Calculated properties

We ran DFT (r2SCAN) on In2AlAs2Sb in P-3m1 (-1.5% biaxial strain in the (0001) plane, other dimensions held) and found that its calculated bandgap is 0.00 eV.
When NbPt in P4/nmm (on the lattice of NbCu) is calculated with DFT (PBEsol), the calculated bandgap is 0.00 eV. In the lab, unstrained NbPt (phase not stated) shows a band gap of 0 eV (a metal, no gap).
When RhAgCs2Cl6 in Fm-3m is calculated with hybrid DFT (HSE06), the calculated bandgap is 2.33 eV.
We ran HISS on ScMnGe in P4/nmm and found that its calculated bandgap is 0.00 eV.
We ran DFT (PBEsol) on InAlCu4S6 in Cm (uniaxial strain ε = +2% along [001]) and found that its calculated bandgap is 0.00 eV.
When Ba2Ag2ZnO2Te2 in I4/mmm is calculated with hybrid DFT (HSE06), the calculated bandgap is 0.85 eV.
When KNbO3 in Amm2 (+1.5% shear strain between [001] and [100]) is calculated with hybrid DFT (HSE06) (remark: doubtful: the cells may differ in a second way, such as a distortion that only some of them made, so their differences needn't come from the stated change), the calculated bandgap is 3.64 eV.
When NbCsCl3 in P63/mmc (at the lattice parameters of CsVCl3) is calculated with DFT (PBEsol) (remark: doubtful: a missing or small moment may come from starting with too little spin, or none), the calculated bandgap is 0.00 eV.
We ran HSE06+D3(BJ) on SnTe2 in P63mc (+3% uniaxial strain along [0001], other dimensions held) and found that its calculated bandgap is 0.00 eV.
When PtNa2C6N6 in P-31m is calculated with evGW@r2SCAN, the calculated bandgap is 10.08 eV.
We ran rMS-RPBEl on Cr5V3 in P4/mmm (+2% biaxial strain in (110), no Poisson relaxation) and found that its calculated bandgap is 0.00 eV.
We ran TASK on W3S2Se2Te2 in P3m1 (biaxially strained by -3% in the (0001) plane) (remark: doubtful: the gap is so narrow that the bands may be crossed or inverted) and found that its calculated bandgap is 0.03 eV.
When Cd3SSe2 in P3m1 (uniaxial strain ε = +2.4% along [0001]) is calculated with DFT (PBEsol), the calculated bandgap is 0.49 eV.
We ran DFT (PBEsol) on Mg2Ge2BiSb3 in C2 (remark: doubtful: the gap is so narrow that the bands may be crossed or inverted) and found that its calculated bandgap is 0.03 eV.
We ran r2SCAN+rVV10 on SnGeSe2 in Pm (uniaxial strain ε = -0.75% along [010]) and found that its calculated bandgap is 0.84 eV.
We ran AM05 on IrGe in Pnma and found that its calculated bandgap is 0.00 eV. Measurements on it find a band gap of 0 eV (B13, MnP type, a metal, no gap).